| crystal | case | method | remark | result |
|---|---|---|---|---|
| ZrCl$_4$ on the fully Si–H terminated Si(111) surface | coverage 0.87 per nm², intact | RPA+rSE@PBEsol//r2SCAN+rVV10 | not checked against measurements | adsorption energy E$_{ads}$ (negative = exothermic) -0.42 eV |
| Br on Se's site in free-standing monolayer InSe | - | HSE | depends on the cell's size; such values missed their lab check | E(0/-) - E$_{VBM}$ 1.98 eV; E$_{CBM}$ - E(0/-) 0.29 eV; vacuum-referenced (0/-1) charge transition level -4.45 eV |
| amorphous ternary oxide containing indium and zinc in a mole ratio of 2 to 1 | O atom (bonded to 3 In and 1 Zn; 3.46 Å from the defect) at interstitial H (charge +1; as a hydroxyl; nearest metals In at 2.4 Å, In at 2.7 Å, In at 2.8 Å, In at 2.9 Å and In at 3.3 Å) | r²SCAN | not checked against measurements; a learned potential made the glass; without the cell's charged background, about 0.2 eV higher per unit of positive charge; with the core hole its sign may differ | O 1s binding energy shift in the initial-state approximation, relative to the O mean in the pristine film 0.05 eV; O 1s binding energy shift without final-state effects, relative to the same atom in the absence of the defect 0.23 eV |
| *N$_2$H$_4$ → *NH$_2$NH + *H on (CH$_3$)$_3$CN*-precovered Mo(110), 1.7 (CH$_3$)$_3$CN* nm⁻² | 1.75 nm² cell | harmonic transition-state theory on r2SCAN+rVV10//rev-vdW-DF2 | the same calculation in rev-vdW-DF2 missed its lab check on clean surfaces' barriers; any barrier to entering the layer is left out | base-10 logarithm of the reaction probability per incident gas molecule at 300 °C, if not blocked by the layer 0.0 |
| bare α-Al2O3(0001) | O atom (in C2F3O2; bonded to C; accepting an H bond from O) of reacted CF3COOH (split into C2F3O2 (on Al) and H (on O)), coverage 0.73 per nm² | r2SCAN ΔSCF on r2SCAN+rVV10 geometries | its lab check passed, but had no case like this; other products may be lower | initial-state component of the O 1s binding energy shift with respect to the substrate line 1.43 eV |
| 4H-SiC(0001) surface whose top silicon atoms each carry one chemisorbed OH | O atom (in ClMoO2; bonded to Mo; accepting an H bond from O; one of 2 alike) of the adsorbed product of the step O-H* + MoO2Cl2 → O-MoO2Cl* + HCl, coverage 1.02 per nm² | r2SCAN on r2SCAN+rVV10 geometries | an idealized termination; the product may have lower forms; less sure, as electrons probably drifted into a level that the hole pulls down | net Bader charge of the core-ionized oxygen atom, core-hole charge included -0.52 e; screening electrons gained by the adsorbate with the core hole (Bader count, which overstates charge transfer) 0.32 |
| a-InGaZnO$_4$ at a low density of 4.75 g/cm³ | O atom (bonded to 1 In, 1 Ga and 1 Zn; 3.13 Å from the defect) at an O vacancy (charge 0; the missing O was bonded to 1 In and 1 Ga; nearest metals In at 1.6 Å, Ga at 1.6 Å, In at 3.2 Å, Zn at 3.6 Å and Ga at 3.8 Å) | HSE06 on r2SCAN geometries | such values missed their lab check; a learned potential made the glass | C_Q(¹⁷O) 3.99 MHz |
| α-cristobalite SiO2(101) with 4.9 single silanols per nm² | reaction O-HfBr3* + NH3 → O-HfBr2(NH2)* + HBr (co-reactant's ligand exchange; following O-H* + HfBr4 → O-HfBr3* + HBr; the grafted Hf is bonded to one O and one OH of the surface), 1.63 nm² cell | transition-state theory on HSE06-D3(BJ)//r2SCAN+rVV10 | r2SCAN+rVV10 missed its lab check on barriers; the products lie above the transition state | base-10 logarithm of the per-site rate (s⁻¹, per free site) of barrier crossing from the gas at 1 Torr and 300 °C -3.3; base-10 logarithm of the per-site rate (s⁻¹, per free site) of barrier crossing from the gas at 1 Torr and 400 °C -2.6; lg(k/s⁻¹), adsorbed state → TS, at 100 °C -9.7; lg(k/s⁻¹), adsorbed state → TS, at 200 °C -5.0; lg(k/s⁻¹), adsorbed state → TS, at 300 °C -2.0; lg(k/s⁻¹), adsorbed state → TS, at 400 °C 0.1 |
| AlN(10-10), with one NH2 on each top Al and one H on each top N, after adsorbing 4.3 HF per nm² | 0.93 nm² cell | HSE06//r2SCAN+rVV10 | - | valence band maximum of the slab's upper half relative to vacuum -5.83 eV; conduction band minimum of the slab's upper half relative to vacuum -0.79 eV |
| lone Cu adatom on an Ge-doped Cu(111) surface (1/4 of top-layer sites substituted) | - | transition-state theory on RPBE with r2SCAN+rVV10's prefactor | not checked against measurements; the added element's arrangement is assumed; only a scale, as the barrier is under 3 kT | adatom hop rate per path along the easy diffusion direction at 250 °C 1.7e+11 s⁻¹; adatom hop rate per path along the easy diffusion direction at 400 °C 2.8e+11 s⁻¹ |
| SiCl$_2$I adsorbate on the Si termination of TiSi(210) (axis convention b < c < a) | - | rev-vdW-DF2 | some starts fell apart, so it may be short-lived | smallest bond length between Si of the adsorbate and Ti of the surface 2.49 Å; smallest bond length between Cl of the adsorbate and Ti of the surface 2.51 Å; smallest bond length between I of the adsorbate and Ti of the surface 2.89 Å; length of the longest Cl-Si bond within the adsorbed species 2.28 Å; Si–I bond length in the adsorbate 2.74 Å |
| wurtzite AlN alloyed with Nd at 33.3% of the cation sites | stress-free, one quasi-random Al32Nd16N48 cell, single domain | r2SCAN+rVV10 | this method missed its lab check | d$_{33}$ 11.6 pm/V; d$_{31}$ -6.1 pm/V; d$_{15}$ -11.9 pm/V; d$_{33}$,f of a substrate-clamped film along the c axis 6.11 pm/V |
| ZrO$_2$ in the tetragonal P42/nmc structure with Be replacing 3.12% of the cations, charge-balanced by vacancies on 1.56% of the O sites | stress-free, one quasi-random Zr31BeO63 cell | LDA | not checked against measurements; the cell is held, and may deform if free | average high-frequency dielectric constant ε$_∞$ 5.50 |
| gas-phase reaction Sn(OMe)4 + NH3 → Sn(NH2)(OMe)3 + MeOH | - | transition-state theory on CCSD(T)//PBE0-D3(BJ) | not checked against measurements; the saddle lies below the separated products; the reactants first form a complex; the barrier from the reactants' complex may be much higher | log10 of the effective first-order rate constant in s⁻¹ for 100 Pa of coreactant at 200 °C 1.3; log10 of the effective first-order rate constant in s⁻¹ for 100 Pa of coreactant at 300 °C 1.4; log10 of the effective first-order rate constant in s⁻¹ for 100 Pa of coreactant at 400 °C 1.6 |
| Mo(HN(CH3)2)(N(CH3)2)3(NH) adsorbed on Mo/N-terminated β-Mo2N(001) | - | optB88-vdW//rev-vdW-DF2 | the same calculation in rev-vdW-DF2 missed its lab check | E$_{form}$ using solid Mo and CH$_4$, NH$_3$ and H$_2$ gases as references 3.15 eV |
| (111)Si/SiO$_2$ structure | O atom (bonded to 1 H at 0.97 Å and 2 Si at 1.75 to 1.86 Å; bonded to the added H; 1.0 Å into the amorphous SiO2 from the interface) at interstitial H (charge +1; 1.2 Å into the amorphous SiO2 from the interface) in a stack | r2SCAN ΔSCF on HSE06 geometries | atoms' shifts narrowly missed their lab check; one small model of the interface; a lower structure may be missing | O 1s chemical shift from the average binding energy in the bulk-like region of the amorphous SiO$_2$ in the absence of the defect 2.42 eV |